{"compound": "RuCoPtAg", "space_group": "Pmmm", "system": "at 1.5 GPa", "method": "GGA-PBEsol", "electronic density of states near the Fermi level (within about 0.2 eV) [states/eV per atom]": 1.490, "mean magnitude of the group velocity on the Fermi surface [10⁵ m/s]": 2.568, "spin polarization near the Fermi level [%]": -25.05, "maximum site-projected spin moment [μ_B]": 1.693}
{"compound": "Al2CuInO4", "space_group": "P-6m2", "method": "MACE-MPA-0 (machine-learned potential)", "lowest optical phonon frequency at Γ (imaginary shown as negative) [cm⁻¹]": 61.42}
{"compound": "YBe2N2Cl", "space_group": "P-6m2", "system": "on the lattice of Be2ScN2Cl", "method": "GGA-PBE", "⟨dNN⟩ [Å]": 1.937, "⟨dNN⟩ (Y site, 6-fold coordination) [Å]": 2.316}
{"compound": "MnCrS2Br2", "system": "sheet", "method": "AM05", "magnetic moment [μ_B/atom]": 1.1}
{"compound": "NiCa2H4", "space_group": "Cmmm", "method": "PET-OMat-S (machine-learned potential)", "lowest optical phonon frequency at Γ (imaginary shown as negative) [cm⁻¹]": -275.6}
{"compound": "ordered In0.5Ga0.25Al0.25Sb", "space_group": "Pmm2", "method": "r²SCAN", "atomic volume [Å3/atom]": 32}
{"compound": "ordered InGa0.5Al0.5S3", "space_group": "P-6m2", "method": "GGA-PBE", "Hill shear modulus [GPa]": 29.08, "Hill-averaged Young's modulus [GPa]": 77.17, "stiffness matrix element C11 [GPa]": 107.8, "stiffness matrix element C12 [GPa]": 72.79, "stiffness matrix element C13 [GPa]": 42.46}
{"compound": "Ga4Se3Te3", "space_group": "Pm", "method": "GGA-PBEsol", "formation enthalpy [eV/atom]": -0.3}